{"compound": "InSbSe2Te", "space_group": "R3m", "system": "+1% biaxial strain in the (0001) plane", "method": "PBE+D3(BJ)", "average volume per atom [Å³/atom]": 27.7}